DFT results

We ran transition-state theory on ωB97M-V//r2SCAN+rVV10 on the ligand transfer F* + Si(CH3)4 → CH3* + SiF(CH3)3, which hands CH3 to a top Zr atom (originally bonded to 5 F and 3 O) on fluorinated monoclinic ZrO2(-111), with 18.0 F per nm² (1.33 nm² cell) (remark: r2SCAN+rVV10 missed its lab check on barriers; a higher saddle may lie on the way; a lower path may exist; other bonds change too; the products lie above the transition state; the starting site has a lower form; the surface is metastable, as it has a lower form) and found that its log10 of the rate of crossing the barrier in s⁻¹ (from the gas at 1 Torr, per free site, 150 °C) is -13.0, its log10 of the rate of crossing the barrier in s⁻¹ (from the gas at 1 Torr, per free site, 250 °C) is -10.4, its log10 of the rate of crossing the barrier in s⁻¹ (from the gas at 1 Torr, per free site, 350 °C) is -8.7, its log10 of the rate constant of crossing the barrier in s⁻¹ (from the adsorbed state, 150 °C) is -7.0, its log10 of the rate constant of crossing the barrier in s⁻¹ (from the adsorbed state, 250 °C) is -3.6 and its log10 of the rate constant of crossing the barrier in s⁻¹ (from the adsorbed state, 350 °C) is -1.3.
We ran optB88-vdW//rev-vdW-DF2 on the surface reaction Ru(CH2CHCHCH2)* + O* ⟶ Ru(CH2CHCCH2)* + OH* on the Ru(10-15) slab (remark: the same calculation in rev-vdW-DF2 missed its lab check) and found that its activation barrier from the separately adsorbed reactants is 2.10 eV.
When Fe substituting for Si at the Lomer dislocation in silicon (Fd-3m, No. 227) (Burgers vector 1/2⟨110⟩, line along ⟨110⟩, glide plane (001), core structure: 5/7 ring, one defect per 15.4 Å of line) is calculated with r²SCAN (remark: the crystal between the cell's cores is strongly sheared), the distance from Fe to its nearest atom (in the bulk, charge -1) is 2.37 Å, the Löwdin charge of Fe (in the bulk, charge -1) is 0.96 e and the Hirshfeld moment of Fe (in the bulk, charge -1) is 3.45 μB.
When CH3CCH adsorbed on C54-TiSi2(111) with Si termination is calculated with RPBE//rev-vdW-DF2 (remark: the same calculation in rev-vdW-DF2 missed its lab check), the adsorption energy (negative if bound) is -1.55 eV and the formation energy (against CH4(g) and H2(g)) is 3.42 eV.
When a free-standing 1.29 nm thick (100) film of NiAl (Pm-3m) (9 atomic layers, both faces Al-terminated, with 6.1 H atoms/nm² adsorbed in an ordered layer on the top face, 300 K, current along [011]) is calculated with RPBE on rescaled r2SCAN geometries (remark: not checked against measurements), the ballistic conductance per width is 15.0 G₀/nm, the ballistic conductance per cross-sectional area is 0.884 ×10¹⁵ S/m², the ratio to the bulk's ballistic conductance per area is 0.886, the ratio to the bulk's conductivity (at the same constant relaxation time) is 0.776 and the ratio to the clean film's ballistic conductance (along the same crystal direction) is 0.917.
When an isolated Se⁰–In⁰ atom pair (lowest electronic state found, positive if the In end is positive) is calculated with scalar-relativistic r2SCAN, the dipole moment (0.8 Å apart) is -1.15 D, the dipole moment (0.9 Å apart) is -0.85 D, the dipole moment (1 Å apart) is -0.67 D, the dipole moment (1.1 Å apart) is -0.44 D, the dipole moment (1.2 Å apart) is -0.17 D and the dipole moment (1.3 Å apart) is 0.11 D.
We ran r2SCAN+rVV10 on the reaction Si-N + H2 → Si-H + H-N of one molecule with one Si-N bond in Si36N22C28H54 model of a-SiCN:H at 39 at% H (at one 1.75 Å bond picked for a low transition state, with the attacked Si bonded to 2 N and 2 C, and the leaving N to 1 H and 2 Si at angles of 108° and 115° to the bond, at the transition state) (remark: the glass is a bond-switching model; the highest of 2 saddles; the attacked bond doesn't fully break) and found that its Bader charge of the attacked Si is 2.86 e, its Bader charge of the leaving N is -1.84 e, its Bader charge of the molecule's attacking H is -0.57 e and its Bader charge of the transferred H is 0.40 e.
When the mean line of the regular Si atoms inside the amorphous SiO2 in a stack of nitrided SiO2 on Si(001) is calculated with HSE06 ΔSCF (remark: one small model of the interface; includes this model's interface dipole), the core-level Si 2p binding energy (from the valence band maximum of Si, calibrated to one measured line) is 103.17 eV.
We ran r²SCAN on C_N in wurtzite gallium nitride (P6_3mc, No. 186) and found that its Bader charge of the C atom (defect charge 0) is -1.50 e and its Bader charge of the C atom (defect charge -1) is -1.71 e.
We ran optB86b-vdW on r2SCAN geometries on vacancy-mediated migration of Au in tantalum disilicide (P6_222, No. 180) (on Ta's site, paired with a vacancy of Ta) (remark: not checked against measurements) and found that its solute-vacancy binding energy (positive if they attract) is 0.22 eV.
We ran harmonic transition-state theory on optB88-vdW//rev-vdW-DF2 on H* + Ta(CH3)Br4* → CH4* + TaBr4* on Al-terminated Al3Ta(110) (remark: the same calculation in rev-vdW-DF2 missed its lab check on barriers) and found that its log10 of the backward rate constant in s⁻¹ (300 °C, per site at unit coverages) is -6.5.
We ran HSE06 ΔSCF on r2SCAN+rVV10 geometries on a Cl atom (bonded to Mo; accepting an H bond from O) of intact adsorbed MoOCl4 on amorphous HfO2 bearing 6.7 OH groups per square nanometer (coverage 0.84 per nm²) (remark: its lab check passed, but had no case like this; one small patch, and a learned potential made the glass; at best metastable, as a reacted form is lower; a bond of the surface opens) and found that its core-level Cl 2p3/2 binding energy (from the vacuum level of the adsorbate-free surface, calibrated to one measured line) is 202.73 eV.
When tetragonal (P42/nmc) HfO2 with Sb on 18.8% of the cation sites and compensating vacancies on 4.69% of the O sites (stress-free, one quasi-random Hf26Sb6O61 cell) is calculated with r2SCAN+rVV10 (remark: this method missed its lab check; the tetragonal cell is distorted, and is tetragonal only on average), the energy relative to the polar Pca21 phase is -15.1 meV per formula unit.
We ran HSE06 on r2SCAN geometries on a Zn atom (bonded to 4 O; 3.15 Å from the defect) at interstitial H (charge -1; as H on metal; nearest metals In at 1.9 Å, In at 2.0 Å, Zn at 2.5 Å, Ga at 2.7 Å and Zn at 3.1 Å) in amorphous In-Ga-Zn oxide (In:Ga:Zn = 2:2:1) (remark: such values missed their lab check; a learned potential made the glass; usually not the lowest form at this charge; includes a lasting rearrangement of the glass) and found that its quadrupole coupling C_Q of ⁶⁷Zn is 20.9 MHz.
When CCHCHCCCHO adsorbed on Rh(211) is calculated with rev-vdW-DF2 (remark: this method missed its lab check), the formation energy (against CH4(g), H2O(g) and H2(g)) is 6.06 eV.
We ran r²SCAN on an O atom (bonded to 4 In; 3.05 Å from the defect) at interstitial H (charge -1; as a hydroxyl; nearest metals In at 2.3 Å, In at 2.4 Å, In at 2.4 Å, In at 2.8 Å and In at 2.9 Å) in a-InGaZnO (In:Ga:Zn = 3:1:2) (remark: such values missed their lab check; a learned potential made the glass; it may ionize in a larger cell; metals trap two of the electrons, and in HSE06 such forms are almost never as stable as charge +1) and found that its quadrupole coupling C_Q of ¹⁷O is 1.91 MHz and its field-gradient asymmetry η is 0.57.
When the aqueous equilibrium [Zr(OH)4(H2O)2] + Cl⁻ + H⁺ ⇌ [ZrCl(OH)3(H2O)2] + H2O is calculated with r2SCAN-D4/SMD//B3LYP-D4 with no outer waters and a literature proton hydration energy (remark: not checked against measurements, and ωB97M-V/SMD's mean absolute error on binding constants is 8.1 log units), the log10 of the equilibrium constant at 25 °C is 11.6.
We ran transition-state theory on optB88-vdW//r2SCAN+rVV10 on (2,4-dimethylpentadienyl)(ethylcyclopentadienyl)ruthenium adsorbed on β-Si3N4(0001) slab carrying 6.0 OH and 6.0 NH surface groups per nm² (1.50 nm² cell) (remark: not checked against measurements; the slab has a lower form) and found that its Arrhenius activation energy of molecular desorption (250 °C) is 1.01 eV, its log10 of the rate constant of molecular desorption in s⁻¹ (150 °C) is 5.9, its log10 of the rate constant of molecular desorption in s⁻¹ (250 °C) is 8.2, its log10 of the rate constant of molecular desorption in s⁻¹ (350 °C) is 9.8 and its log10 of the rate constant of molecular desorption in s⁻¹ (450 °C) is 10.9.
We ran LAK ΔSCF on r2SCAN geometries on an O atom (of a hydroxyl; neighbours Ga at 1.95 Å (which has 4 O), In at 2.29 Å (6 O); H at 0.974 Å; 0.97 Å from the defect) at interstitial H (charge -1; as a hydroxyl; nearest metals Ga at 2.4 Å, In at 2.5 Å, Zn at 2.6 Å, In at 2.7 Å and Zn at 2.7 Å) in amorphous InGaZnO4 (cooled at 270 K/ps) (remark: a learned potential made the glass; it may ionize in a larger cell; metals trap two of the electrons, and in HSE06 such forms are almost never as stable as charge +1; includes a lasting rearrangement of the glass; without the cell's charged background, about 0.2 eV higher per unit of positive charge) and found that its core-level O 1s binding-energy shift (relative to its element's mean in the defect-free film) is 1.57 eV.
We ran PBEsol on HSE06 geometries on interstitial H (charge -1; 0.1 Å into the amorphous HfO2 from the interface; nearest its centre are H at 0.0 Å, Hf at 1.9 Å and Hf at 1.9 Å) in a stack of amorphous Al2O3 capped with amorphous HfO2 (remark: atoms' shifts narrowly missed their lab check; one small model of the interface; includes a wider rearrangement of the stack) and found that its initial-state O 1s binding-energy shift caused by the defect (one atom 2.4 Å from the defect's centre, the highest in value of 4 sorts there) is -0.02 eV, its initial-state O 1s binding-energy shift caused by the defect (one atom 2.6 Å from the defect's centre) is -0.19 eV, its initial-state Al 2p binding-energy shift caused by the defect (one atom 2.7 Å from the defect's centre) is -0.24 eV, its initial-state O 1s binding-energy shift caused by the defect (one atom 2.9 Å from the defect's centre) is -0.17 eV, its initial-state O 1s binding-energy shift caused by the defect (one atom 3.1 Å from the defect's centre) is -0.11 eV and its initial-state Al 2p binding-energy shift caused by the defect (one atom 3.2 Å from the defect's centre, the lower in value of 2 sorts there) is -0.16 eV.
When the reaction Al* + 3 F* + Hhfac(g) → Al vacancy + AlF2(hfac)(g) + HF(g) at a top Al atom (originally bonded to 3 F and 3 O) on fluorinated α-Al2O3(0001), with 10.2 F per nm² (in a rebuilt form of the surface, 1.37 nm² cell) is calculated with r2SCAN+rVV10 (remark: this method missed its lab check on which materials etch; the starting site has a lower form; the surface has many rebuilt forms, and lower ones may exist), the overall reaction energy per atom removed is 3.78 eV.
When O solute at the Σ11 (332)/[1-10] symmetrical tilt grain boundary of bcc Mo (one solute atom per 0.93 nm²) is calculated with GGA-PBEsol (remark: only its sign in r2SCAN was checked against measurements), the Rice-Wang change in the work of separation per solute atom (negative if embrittling) (solute at its most stable site on either fracture surface) is -1.20 eV.
We ran r2SCAN-D4//ωB97X-D3(BJ) on the gas-phase dissociative ionization e⁻ + TiF2(OH) → TiF2⁺ + OH + 2 e⁻ (remark: not checked against measurements) and found that its thermochemical threshold energy at 0 K is 13.06 eV.
We ran HSE on oxygen interstitial defect in amorphous In-Ga-Zn oxide of metal composition In:Ga:Zn = 5:1:3 (at a site where it rests at charge 0 as a peroxide ion, with O bonded to Zn at 1.97 Å, In at 2.35 Å, and O bonded to In at 2.11 Å, In at 2.16 Å) (remark: a learned potential made the glass; not checked against measurements, and a related check on crystals missed; the RPA puts such levels lower in energy; one site in one model) and found that its transition level below conduction band (0/-2) is 0.56 eV.